DFT results

Sc2ZnSn intermetallic (space group P4/mmm, No. 123) was studied in DFT-PBE, where its formation energy equals -0.45 eV per atom.